First-principles data

With optB88-vdW//r²SCAN+rVV10, we obtain for the reaction [C6H5N]H* + MoO2(acac)2 → [C6H5N]MoO2(acac)* + Hacac (MoO2(acac)2 = bis(acetylacetonato)dioxomolybdenum) at a full inhibitor layer of aniline (bound by aniline → C6H6N* + ½ H2; 4.5 per nm²), less one molecule per cell, on pristine TiN(100) (1.78 nm² periodic slab model) (remark: not checked against measurements) a reaction energy (from the separated reactants to the adsorbed products) of -0.82 eV and a reaction energy (from the separated reactants to the separated products) of -0.96 eV.

With transition-state theory on rev-vdW-DF2//r²SCAN+rVV10, we obtain for the reaction Hf(NMe2)4 → C8H23HfN4* + H* (by C-H scission, with the H going to the surface's N; Hf(NMe2)4 = tetrakis(dimethylamido)hafnium) on uncovered cubic TaN(100) in a distorted form (surface cell area 1.54 nm², p = 10 Pa) (remark: this method missed its lab check on sticking probabilities; a structure isn't fully relaxed; includes a rearrangement of the surface; its electronic state is in doubt; the ideal slab's distortion is peculiar to this cell; the product can fall back, so it assumes a further step that takes 1 s; with estimated vibrations) a log10 of the net rate per site in s⁻¹, ignoring competing reactions (150 °C) of -14.5, a log10 of the net rate per site in s⁻¹, ignoring competing reactions (250 °C) of -12.2, a log10 of the net rate per site in s⁻¹, ignoring competing reactions (350 °C) of -10.6 and a log10 of the net rate per site in s⁻¹, ignoring competing reactions (450 °C) of -9.4.

Calculations on the reaction HfCl4 → HfCl3* + Cl* at a full inhibitor layer of acetylacetone (enol) (bound by Hacac → C5H7O2* + ½ H2; 2.7 per nm²) on W (110), bare (surface cell area 1.48 nm², p = 10 Pa) with transition-state theory on r²SCAN+rVV10 (remark: not checked against measurements; from a constrained structure, not a true saddle; the top may be a constrained point on the way into the layer; with estimated vibrations) yield a log10 of the prefactor of the reaction from the adsorbed state in s⁻¹ (250 °C) of 11.3.

Calculations on the reaction O-H* + RuCp2 → O-Ru(C5H5)* + CpH (RuCp2 = bis(cyclopentadienyl)ruthenium) on dried amorphous SiO2, with strained, exposed Si and 1.4 free OH per nm² (1.45 nm² cell, gas at 10 Pa) with transition-state theory on rev-vdW-DF2//r²SCAN+rVV10 (remark: not checked against measurements; one patch of a glass that a learned potential made; the slab has a lower form) yield a Arrhenius activation energy of desorption of the gaseous product (250 °C) of 1.43 eV and a log10 of the rate constant of desorption of the gaseous product in s⁻¹ (250 °C) of 4.7.

With transition-state theory on optB88-vdW//r²SCAN+rVV10, we obtain for the reaction HfCl4 → HfCl3* + Cl* at a full inhibitor layer of butyltrihydroxysilane (bound by Si(nBu)(OH)3 → SiC4H11O3* + ½ H2; 5.1 per nm²) on Ru (0001), bare (surface cell area 1.57 nm², p = 10 Pa) (remark: not checked against measurements; from a constrained structure, not a true saddle; the inhibitors move aside, over an unknown barrier; the product can fall back, so it assumes a further step that takes 1 s; the top may be a constrained point on the way into the layer; the top of the way in, as none of the reaction's own was located; with estimated vibrations) a log10 of the net rate per site in s⁻¹, ignoring competing reactions (150 °C) of -10.5, a log10 of the net rate per site in s⁻¹, ignoring competing reactions (250 °C) of -11.0 and a log10 of the net rate per site in s⁻¹, ignoring competing reactions (350 °C) of -11.4.

Calculations on the initial uptake of Hf(NO3)4 with no inhibitor on wurtzite CoO(0001) with 5.7 bridging OH per nm² (a model of cobalt's native oxide) versus amorphous SiO2 with 4.1 OH per nm² (gas-phase precursor at a pressure of 10 Pa) with transition-state theory on r²SCAN+rVV10 (no better than guessing on published processes) (remark: this method missed its lab check on sticking probabilities; first steps on ideal surfaces, not a film's selectivity; one patch of a glass that a learned potential made; the limits are for a further step that takes 1 s or no time; the slab has a lower form; this approach missed its lab check on selectivity; uptake on oxidised Co may be too high) yield a lower limit of log10 of the uptake rate on oxidised Co over that on SiO2 (150 °C) of 0.0 and a upper limit of log10 of the uptake rate on oxidised Co over that on SiO2 (150 °C) of 1.8.

With transition-state theory on HSE06-D3(BJ)//r²SCAN+rVV10, we obtain for the reaction [C6H5N]H* + Hf(NMe2)4 → [C6H5N]Hf(NMe2)3* + HNMe2 (Hf(NMe2)4 = tetrakis(dimethylamido)hafnium) at a full inhibitor layer of aniline (bound by aniline + OH* → C6H6N* + H2O; 3.3 per nm²), less one molecule per cell, on hydroxylated hexagonal La2O3(0001) (10.0 OH/nm²) (surface cell area 1.20 nm², p = 10 Pa) (remark: not checked against measurements; the slab has a lower form; the surface has many forms, and lower ones may exist; with estimated vibrations) a Arrhenius activation energy of the reaction from the adsorbed state (250 °C) of 1.23 eV, a log10 of the rate constant of the reaction from the adsorbed state in s⁻¹ (250 °C) of -1.2, a log10 of the reverse rate constant in s⁻¹ (250 °C) of 13.0 and a log10 of the reaction probability per collision (250 °C) of -11.5.

Calculations on MoO2Cl2 adsorbed on a full inhibitor layer of pinacolborane (bound by HBpin + H* → BC6H12O2* + H2; 2.7 per nm²), less one molecule per cell, on amorphous Al2O3 surface bearing 7.2 OH groups per nm² (surface cell area 1.11 nm², p = 10 Pa) with transition-state theory on rev-vdW-DF2//r²SCAN+rVV10 (remark: not checked against measurements; one patch of a glass that a learned potential made; the slab has a lower form; with estimated vibrations) yield a log10 of the equilibrium fractional coverage by the intact molecule, ignoring reactions (400 °C) of -5.7.

Calculations on tricarbonyl(trimethylenemethane)ruthenium adsorbed on a full inhibitor layer of butylphosphonic acid (bound by BuPO3H2 + OH* → PC4H10O3* + H2O; 3.8 per nm²), less one molecule per cell, on native-oxide model for ruthenium consisting of a disordered RuO2 layer on Ru(0001) with 3.8 OH per square nanometre (1.57 nm² periodic slab model) with transition-state theory on optB88-vdW//r²SCAN+rVV10 (remark: not checked against measurements; its electronic state is in doubt; one patch of a glass that a learned potential made; the reference layer relaxed to a lower form; with estimated vibrations) yield a Arrhenius activation energy of molecular desorption (250 °C) of 0.66 eV, a log10 of the rate constant of molecular desorption in s⁻¹ (150 °C) of 9.6, a log10 of the rate constant of molecular desorption in s⁻¹ (250 °C) of 11.2 and a log10 of the rate constant of molecular desorption in s⁻¹ (350 °C) of 12.2.

With rev-vdW-DF2//r²SCAN+rVV10, we obtain for the reaction C5H13O2Si* + H* → C3H8 + C2H6O2Si* at a full inhibitor layer of trimethoxy(propyl)silane (bound by Si(nPr)(OMe)3 + H* → SiC5H13O2* + CH4O; 2.0 per nm²) on amorphous WO3 with 4.1 OH per nm² (a model of tungsten's native oxide) (1.46 nm² cell) (remark: r2SCAN+rVV10 missed its lab check on layers' densities and losses; a structure isn't fully relaxed; one patch of a glass that a learned potential made) a reaction energy (to the separated products) of 1.69 eV and a desorption energy of the gaseous product of 0.08 eV.

With RPBE//r²SCAN+rVV10, we obtain for the reaction RuCp2 → Ru(C5H5)* + C5H5* (RuCp2 = bis(cyclopentadienyl)ruthenium) on bare NiSi(010) surface, indexed in Pnma with b as the shortest axis (1.13 nm² periodic slab model) (remark: r2SCAN+rVV10 missed its lab check on barriers; a higher saddle may lie on the way; a structure isn't fully relaxed; crowded by its periodic images; the adsorbed molecule has a nearly broken bond; the path was followed in a higher electronic state; the slab has a lower form) an activation barrier (from the adsorbed state) of 1.52 eV.

With RPBE//r²SCAN+rVV10, we obtain for the reaction C5H14NSi* → CH2* + C4H12NSi* at a full inhibitor layer of (dimethylamino)trimethylsilane (bound by SiMe3(NMe2) → SiC5H14N* + ½ H2; 2.0 per nm²) on Mo (110), bare (1.54 nm² periodic slab model) (remark: r2SCAN+rVV10 missed its lab check on layers' densities and losses; the products may lie far above their lowest places) a reaction energy (to the adsorbed products) of -0.03 eV.

Calculations on the reaction MoH2(C5H5)* + H2 → MoH3* + CpH on Si(100)-(2×1), with one H on each dimer atom, carrying the product of Si-H* + MoCp2H2 → Si-MoH2(C5H5)* + CpH (surface cell area 1.18 nm², p = 10 Pa) with transition-state theory on r²SCAN+rVV10 (remark: not checked against measurements; a barrierless path may exist; a higher saddle may lie on the way; the precursor's own reaction is doubtful; the saddle covers only part of the step) yield a Arrhenius activation energy of the reaction from the adsorbed state (250 °C) of 1.42 eV, a log10 of the prefactor of the reaction from the adsorbed state in s⁻¹ (250 °C) of 8.4, a log10 of the rate constant of the reaction from the adsorbed state in s⁻¹ (250 °C) of -5.2, a log10 of the reverse rate constant in s⁻¹ (250 °C) of 2.2 and a log10 of the forward rate per site in s⁻¹, ignoring the reverse reaction (250 °C) of -11.8.

Calculations on the reaction [C6H6N]* + HfCpCl3 → Cl* + [C6H6N]Hf(C5H5)Cl2 (HfCpCl3 = trichloro(cyclopentadienyl)hafnium) at a full inhibitor layer of aniline (bound by aniline + OH* → C6H6N* + H2O; 4.2 per nm²), less one molecule per cell, on amorphous HfO2 surface bearing 6.7 OH groups per nm² (1.19 nm² periodic slab model) with rev-vdW-DF2//r²SCAN+rVV10 (remark: not checked against measurements; one patch of a glass that a learned potential made) yield a reaction energy (from the separated reactants to the separated products) of 0.25 eV.

Calculations on the reaction SiMe3(NMe2) → C5H14NSi* + H* (by C-H scission; SiMe3(NMe2) = (dimethylamino)trimethylsilane) on Rh (111), bare (0.99 nm² periodic slab model) with optB88-vdW//r²SCAN+rVV10 (remark: not checked against measurements; its electronic state is in doubt; r2SCAN+rVV10's magnetism here may be an artefact) yield a reaction energy (from the separated reactants to the adsorbed products, with the surface annealed) of -1.50 eV.

With transition-state theory on optB88-vdW//r²SCAN+rVV10 (no better than guessing on published processes), we obtain for the initial uptake of bis(ethylcyclopentadienyl)ruthenium with no inhibitor on Co(0001), with a full layer of H in fcc hollows versus methylated amorphous SiO2 (a model of SiOCH), with 2.8 Si-CH3 and 1.4 OH per nm² (gas-phase precursor at a pressure of 10 Pa) (remark: r2SCAN+rVV10 missed its lab check on sticking probabilities; first steps on ideal surfaces, not a film's selectivity; one patch of a glass that a learned potential made; the slab may have a lower form; this approach missed its lab check on selectivity; uptake on H-covered Co may be too high; uptake on SiOCH may be too high) a log10 of the uptake rate on H-covered Co over that on SiOCH (250 °C) of 1.1 and a log10 of the uptake rate on H-covered Co over that on SiOCH (350 °C) of 0.2.

Calculations on the reaction [C6H6N]* + Ir(MeCp)(chd) → MeCp* + [C6H6N]Ir(chd) (Ir(MeCp)(chd) = (1,3-cyclohexadiene)(methylcyclopentadienyl)iridium) at a full inhibitor layer of aniline (bound by aniline → C6H6N* + ½ H2; 5.4 per nm²), less one molecule per cell, on Cu (111), bare (surface cell area 1.48 nm², p = 10 Pa) with transition-state theory on r²SCAN+rVV10 (remark: not checked against measurements; an inhibitor lifts off the surface, over an unknown barrier; from a constrained structure, not a true saddle; includes a rearrangement of the surface; the products lie above the transition state; the top may be a constrained point on the way into the layer; with estimated vibrations) yield a Arrhenius activation energy of the reaction from the adsorbed state (250 °C) of 2.48 eV, a log10 of the prefactor of the reaction from the adsorbed state in s⁻¹ (250 °C) of 13.8, a log10 of the rate constant of the reaction from the adsorbed state in s⁻¹ (250 °C) of -10.1, a log10 of the reverse rate constant in s⁻¹ (250 °C) of 4.6 and a log10 of the reaction probability per collision (250 °C) of -24.0.

Calculations on the reaction Ru(EtCp)2 → C14H17Ru* + H* (by C-H scission; Ru(EtCp)2 = bis(ethylcyclopentadienyl)ruthenium) at a full inhibitor layer of butanethiol (bound by BuSH → C4H9S* + ½ H2; 6.5 per nm²), less one molecule per cell, on pristine NiAl(110) (0.92 nm² periodic slab model) with r²SCAN+rVV10 (remark: not checked against measurements; the reference layer relaxed to a lower form) yield a reaction energy (from the separated reactants to the adsorbed products) of 2.11 eV.

With transition-state theory on rev-vdW-DF2//r²SCAN+rVV10, we obtain for the reaction Ge-H* + MoO2Cl2 → Ge-MoO2Cl* + HCl on Si0.5Ge0.5(100), with OH on each dimer's Si and H on its Ge, on alternate sides of the row (1.22 nm² cell, gas at 10 Pa) (remark: this method missed its lab check on sticking probabilities; a lower path may exist; a lower, reacted state exists; one random arrangement of the alloy; other bonds change too; with estimated vibrations) a log10 of the net rate per site in s⁻¹, ignoring competing reactions (150 °C) of -3.9, a log10 of the net rate per site in s⁻¹, ignoring competing reactions (250 °C) of -3.3, a log10 of the net rate per site in s⁻¹, ignoring competing reactions (350 °C) of -3.0 and a log10 of the net rate per site in s⁻¹, ignoring competing reactions (450 °C) of -2.6.

With transition-state theory on optB88-vdW//r²SCAN+rVV10 (no better than guessing on published processes), we obtain for the initial uptake of RuO4 with no inhibitor on Cu(110) (clean) vs. a-SiO2 (4.1 OH nm⁻²) (gas-phase precursor at a pressure of 10 Pa) (remark: r2SCAN+rVV10 missed its lab check on sticking probabilities; first steps on ideal surfaces, not a film's selectivity; one patch of a glass that a learned potential made; the limits are for a further step that takes 1 s or no time; the slab has a lower form; this approach missed its lab check on selectivity; uptake on Cu(110) may be too high) a lower limit of log10 of the uptake rate on Cu(110) over that on SiO2 (150 °C) of 10.1, a lower limit of log10 of the uptake rate on Cu(110) over that on SiO2 (250 °C) of 9.0, a lower limit of log10 of the uptake rate on Cu(110) over that on SiO2 (350 °C) of 8.2, a upper limit of log10 of the uptake rate on Cu(110) over that on SiO2 (150 °C) of 22.2, a upper limit of log10 of the uptake rate on Cu(110) over that on SiO2 (250 °C) of 21.1 and a upper limit of log10 of the uptake rate on Cu(110) over that on SiO2 (350 °C) of 20.3.

With transition-state theory on rev-vdW-DF2//r²SCAN+rVV10, we obtain for dimethylbis(methylcyclopentadienyl)hafnium adsorbed on amorphous MoO3 slab with a surface OH density of 4.1 per nm², modeling the native oxide on molybdenum (surface cell area 1.46 nm², p = 10 Pa) (remark: not checked against measurements; one patch of a glass that a learned potential made) a log10 of the equilibrium fractional coverage by the intact molecule, ignoring reactions (250 °C) of -6.8.